With r2SCAN+rVV10, we obtain for Ta4As3 (C2/m) a mean atomic volume of 19.3 Å^3/atom.

Calculations on monoclinic Ac4SbS3 (C2/m) with r2SCAN meta-GGA yield a formation energy ΔE_cp relative to the most competing phases of 32 meV atom⁻¹ and a Fermi-level density of states of 0.44 per eV per atom.

With r2SCAN+rVV10, we obtain for monoclinic ordered Zr0.75Ti0.25O2 (P21) a calculated band gap of 2.94 eV.

With r2SCAN meta-GGA, we obtain for orthorhombic Zn4H2SCl4 (Cmc21) a calculated band gap of 4.47 eV.

With HSE06 hybrid DFT, we obtain for monoclinic Gd3AlTa4O12 (Pm) a calculated E_g (direct) of 1.81 eV, a calculated energy gap including spin-orbit interaction of 1.82 eV, a ρ of 9.54 g/cm^3 and a formation energy ΔE_cp relative to the most competing phases of 106 meV atom⁻¹.

With HSE06 hybrid DFT, we obtain for trigonal GaSi2Se (P-3m1) a calculated E_g (direct) of 1.66 eV.

With r2SCAN+rVV10, we obtain for pyrite-type MnTe2 (Pa-3) a calculated band gap of 0.00 eV.

Calculations on rhombohedral La3BiS6 (R-3) with PBEsol, with the gap widened to HSE06's yield an ion-clamped dielectric constant (E_g increased to the HSE06 value) of 6.2 and a total (electronic + ionic) dielectric constant with the gap shifted to that of HSE06 of 17.3.

Calculations on monoclinic Si2Se3 (C2) with r2SCAN meta-GGA yield an enthalpy of formation of -0.43 eV/atom.

Calculations on CuAs2 (P21/c) with HSE06 hybrid DFT yield a calculated band gap of 1.14 eV.

Calculations on tetragonal ZnInAlGeN4(001) surface (I-4) with r2SCAN meta-GGA yield a surface formation energy of 2.33 J m⁻².

With r2SCAN meta-GGA, we obtain for monoclinic Li2Ba4SrGa2P4H2S2 (Pc) an elastic shear modulus of 30 GPa and an elastic modulus (E) of 74 GPa.

Calculations on orthorhombic POBr(001) surface (P212121) with r2SCAN+rVV10 yield a surface formation energy of 0.13 J m⁻².

With r2SCAN meta-GGA, we obtain for tetragonal ZrRuRhAl (P4/nmm) a mean atomic volume of 15.4 Å^3/atom.

With Boltzmann equation in r2SCAN+U, we obtain for monoclinic LiCuO2 (C2/m) a coherence fraction κ_C/κ_L at 300 K (r2SCAN+U, BTE) of 2.04 %, a lattice thermal conductivity anisotropy κ_max/κ_min at 300 K (r2SCAN+U) of 5.8, a lattice thermal conductivity along the least conductive direction at 300 K (r2SCAN+U) of 5.69 W/(m K), a r2SCAN+U average phonon linewidth-to-frequency ratio at 300 K of 3.6 % and an average lattice thermal conductivity at 300 K from the Boltzmann transport equation with r2SCAN+U of 15.50 W/(m K).

With r2SCAN+rVV10, we obtain for BaPt2As (I41/amd) a maximum zone-center phonon frequency without the nonanalytic correction of 326 cm⁻¹ and a min. optical phonon freq. of -40 cm⁻¹.

Calculations on Mg3N2 (P63/mmc) with r2SCAN meta-GGA yield a formation energy ΔE_cp relative to the most competing phases of 67 meV atom⁻¹.

With r2SCAN+rVV10, we obtain for rhombohedral YB (R-3m) (remark: the magnetic order is undecided) a net magnetization of 0.06 μB per atom.

With DFT (PBEsol), we obtain for the (10-12) surface of TiMo2C2 (P-3m1) a surface formation energy of 2.54 J m⁻².

With the Boltzmann equation for a metal (on r2SCAN's electron-phonon coupling, with PBEsol's spin-orbit correction), we obtain for cubic ScHf3Os4 (Im-3m) (spin-orbit: if heavy) a ρ_ph(300 K) from r2SCAN with any SOC correction of 3.91 uOhm cm, a phonon-limited resistivity at 300 K along the most conductive direction (r2SCAN, with any spin-orbit correction) of 3.91 uOhm cm, a resistivity along the most resistive direction divided by that along the least resistive (r²SCAN, any spin-orbit correction included) of 1.00, a conduction-electron mean free path at 300 K calculated with r2SCAN plus any correction for spin-orbit interaction of 48.9 nm, a Drude scattering time τ at 300 K of 51.2 fs and a ρ(300 K) for 8 nm × 8 nm wire (r2SCAN, SOC-corrected where applicable) of 24.1 uOhm cm.

With strained cells' stresses (r2SCAN), we obtain for monoclinic CdZn2Te3 (Cc) (temperature: 600, bands: hse06, carriers: holes, doping: 19) a longitudinal modulus M passed to AMSET of 74 GPa.

Calculations on orthorhombic K2Ba5Sb3As (Cmcm) with r2SCAN meta-GGA yield an enthalpy of formation of -1.05 eV/atom.

Calculations on Ge5Si3Se8S8 (P222) with HSEsol (remark: without LO-TO splitting) yield a maximum zone-center phonon frequency (no LO-TO splitting) of 620 cm⁻¹.

Calculations on tetragonal NaLi2Ti4O8 (P-4m2) with r2SCAN meta-GGA yield a ρ of 4.09 g/cm^3, a formation energy ΔE_cp relative to the most competing phases of 93 meV atom⁻¹, an E_coh per atom of 5.90 eV/atom and a Fermi-level density of states of 0.23 per eV per atom.